Computed values

Al₃NP₂ (space group Imm2)
functional: hybrid DFT (HSE06)
energy of formation: -0.82 eV/atom

Au₂CaSnS₃Te (space group Cm)
functional: DFT (r2SCAN)
energy of formation: -0.64 eV/atom

FrGe₂F₅ (space group I4/mmm)
functional: MS0
energy of formation: -2.07 eV/atom

Cu₂CdGeTeSSe₂ (space group Cm)
functional: hybrid DFT (HSE06)
energy of formation: -0.43 eV/atom

ordered Mg₀.₅Hg₀.₅Te (space group Amm2)
functional: DFT (PBEsol)
energy of formation: -0.43 eV/atom

CaLaNS (space group R3m)
functional: DFT (r2SCAN)
energy of formation: -1.96 eV/atom

RbAgS (space group P6̄m2)
functional: MS0
energy of formation: -0.69 eV/atom

LaTlS₂ (space group R3m)
functional: hybrid DFT (HSE06)
energy of formation: -1.64 eV/atom

scandium dioxide (space group C2/m)
functional: DFT (r2SCAN)
energy of formation: -3.15 eV/atom

Nb₃Mo (space group Immm)
functional: hybrid DFT (HSE06)
energy of formation: -0.09 eV/atom

MgCuAl (space group P-62m)
functional: MS1
energy of formation: -0.17 eV/atom

SrPtCuZn (space group R3m)
functional: DFT (r2SCAN)
energy of formation: -0.54 eV/atom